Calculated properties

HSE12s gives a neutral interstitial O atom in V3Cr5 [P4/mmm] (calculated in a cell of 32 atoms) an electronic DOS in a window of about ±0.4 eV centered on the Fermi energy of 0.471 states/eV per atom.

hybrid DFT (HSE06) predicts that a neutral Pt monovacancy (site 1 of 3) in Sr2Pt4Ga3Sb [P-4m2] (calculated in a cell of 30 atoms) has an electronic DOS in a window of about ±0.4 eV centered on the Fermi energy of 0.308 states/eV per atom.

DFT (PBEsol) gives VTl2F4 [I4/mmm] an electronic DOS in a window of about ±0.4 eV centered on the Fermi energy of 0.490 states/eV per atom and a spin polarisation near the Fermi level of 69.10 %.

r2SCAN+D3(BJ)+SOC gives an Al dopant on a Sn site in IrSn [P-3m1] (substituted fraction x = 1/18) an electronic DOS in a window of about ±0.4 eV centered on the Fermi energy of 0.438 states/eV per atom.